1. monoclinic Co2VTiSi2 [P2_1/m, monoclinic]: LDA (remark: doubtful: the average over energy may be far from the value at the Fermi level itself, and can even change the other way) D(E) averaged from about 0.4 eV below to about 0.4 eV above EF 0.747 states/eV per atom
2. ZrMoSi4 [Cmme]: LDA (VWN) D(E) averaged from about 0.4 eV below to about 0.4 eV above EF 0.284 states/eV per atom
3. monoclinic NbV2IrO8 [C2/m, monoclinic]: vdW-DF-C09 D(E) averaged from about 0.4 eV below to about 0.4 eV above EF 0.384 states/eV per atom, spin polarisation in the vicinity of the Fermi level 61.38 %, max. atomic spin moment ms 0.781 Bohr magnetons
4. Co9S8 [Fm-3m], +1.5% biaxial strain in the (110) plane: WC D(E) averaged from about 0.4 eV below to about 0.4 eV above EF 0.445 states/eV per atom
5. trigonal PtCo10Fe3 [P3m1, trigonal], +2% biaxial strain parallel to (0001), zero out-of-plane strain: PBEsol D(E) averaged from about 0.4 eV below to about 0.4 eV above EF 1.177 states/eV per atom, spin polarisation in the vicinity of the Fermi level -51.91 %, max. atomic spin moment ms 2.504 Bohr magnetons, total energy per atom referenced to zero strain 14.15 meV/atom, mean in-plane stress (negative in compression) 9.758 GPa
6. orthorhombic Ga4Na9 [Cmcm, orthorhombic], biaxial ε∥ = -3%, (001) plane: r2SCAN+D4 D(E) averaged from about 0.4 eV below to about 0.4 eV above EF 0.407 states/eV per atom
7. klockmannite CuSe: PW91 D(E) averaged from about 0.4 eV below to about 0.4 eV above EF 0.330 states/eV per atom
8. tetragonal MnCuMg14O16 [P4/mmm, tetragonal]: r2SCAN D(E) averaged from about 0.4 eV below to about 0.4 eV above EF 0.067 states/eV per atom, spin polarisation in the vicinity of the Fermi level 1.76 %, max. atomic spin moment ms 3.864 Bohr magnetons